* In3GaSe4 (P3m1), neutral O interstitial, 32-atom cell, from the pure elements: PBE+D3 (remark: doubtful: it includes the strain energy of another functional's geometry) formation energy -0.43 eV
* ZrTiSi2 (Pmn21), (010) surface, 20.3 Å film: GGA-PBEsol work function 2.14 eV
* InH3O3 (P63/m, no. 176): GGA-PBEsol highest zone-centre vibration of the computed cell 3550 cm⁻¹
* cubic cadmium telluride(110) surface (F-43m, no. 216), 9.1 Å film: GGA-PBE surface energy 0.20 J/m²